DFT results

[HSE06 hybrid DFT] Rb2AgSb (Cmcm, #63), magnesium incorporated on the silver sublattice, 25% Mg (remark: doubtful): net spin magnetic moment per cell = 0.000 μB, highest spin moment of any atom = 0.000 μB
[WC] TiTa2Si6 (001) (C222, #21), 13.2 Å film: mean density of states in a window of roughly ±0.2 eV centred on EF = 0.598 states/eV per atom
[DFT (PBE)] In3Ga4AlAs8 (Pm, #6), neutral aluminum-on-gallium antisite defect (site 4 of 4), 32-atom cell, from the pure elements: energy of formation = -0.27 eV
[HSE06 hybrid DFT] ordered GaSe0.5S0.5, neutral vacant selenium site in a sheet, 32-atom cell (remark: doubtful): EA = 4.29 eV
[DFT (PBE)] hexagonal close-packed Ni (0001), 10.2 Å film (remark: doubtful): net spin moment = 0.61 Bohr magnetons per atom
[optB88-vdW] NiSbS (P213), Cl substituting for S, 1 in 8 (remark: doubtful: it includes the strain energy of another functional's geometry): substitution energy E_sub = 0.28 eV
[DFT (PBE)] ordered Hf0.2Ti0.8N (C2/m, #12), neutral vacant titanium site (site 1 of 2), 30-atom cell: mean density of states in a window of roughly ±0.4 eV centred on EF = 0.315 states/eV per atom
[r2SCAN meta-GGA] ZnPbCl6, atomically thin sheet: unit-cell parameter a = 6.366 Å, average distance from each atom to its closest neighbor = 2.478 Å, distance between the outermost atomic planes = 2.880 Å, average distance from Pb to its 6 nearest neighbors = 2.551 Å
[PBE+D3(BJ)] InGaSeTe (P3m1, #156), atomically thin sheet, 3 layers: average distance from each atom to its closest neighbor = 2.640 Å, distance between the outermost atomic planes = 21.82 Å, average interlayer spacing = 8.251 Å
[DFT (PBE)] TiMoN2 (P-3m1), (10-10) surface, 9.9 Å film: surface formation energy = 1.86 J/m²
[r2SCAN meta-GGA] NaTiO2 (R3m), neutral Ti vacancy, 28-atom cell: mean outward relaxation of the nearest neighbours around the defect = 0.178 Å, largest host-atom relaxation distance = 0.491 Å
[DFT (PBEsol)] ZrHf5C6 (C2/m): calculated energy band gap = 0.00 eV
[DFT-LDA] CdCl2 (R-3m, #166): electron effective mass m* = 0.34 m_0
[PET-OMAD-S (machine-learned potential)] Ti2HfCN2 (Imm2): mean atomic volume = 10.3 Å³ per atom
[DFT-LDA] InGaBi2 (P-4m2), (001) surface, 9.5 Å film: surface formation energy = 0.36 J/m²
[PET-OMAD-S (machine-learned potential)] HfMoSi (001) (Pnma, #62), 8.1 Å film: surface formation energy = 2.57 J/m²